According to r²SCAN, an In atom (bonded to 5 O; to 6 O without the defect; 2.45 Å from the defect) at an O vacancy (charge 0; the missing O was bonded to 3 In and 1 Zn; nearest metals In at 2.0 Å, In at 2.1 Å, In at 2.5 Å, Zn at 2.8 Å and In at 3.0 Å) in amorphous In-Zn oxide (In:Zn = 2:1) (remark: such values missed their lab check, which had only other elements; a learned potential made the glass; it may ionize in a larger cell) has a C_Q (e²qQ/h) of ¹¹⁵In of 164 MHz and a quadrupolar asymmetry parameter ηQ of 0.67.